half-Heusler LuPtSb (space group F-43m), (110) surface, 13.7 Å film
functional: HISS
work function: 3.69 eV

ilmenite-type nickel titanate, La_Ti, 1 in 8
functional: r2SCAN+rVV10
remark: not the ground state
total spin moment ms of the cell: 15 Bohr magnetons
maximum spin magnetic moment on a single atom: 1.645 Bohr magnetons

As2Cu2KNaRb2 (space group Pm, no. 6)
functional: LDA
mh* (harmonic average over directions): 1.520 m₀

Hf2N4NbV (space group P3m1, no. 156)
functional: r2SCAN
cell length a: 3.015 Å
unit-cell parameter c: 10.77 Å